crystal; system; method; remark; distance from Mo to its nearest atom [Å]
additional molybdenum atom in the amorphous TeO2 matrix; for q = +2, averaged over cells with only the lowest-energy site of each counted; r²SCAN; "this method missed its lab check; a learned potential made the glass"; 1.74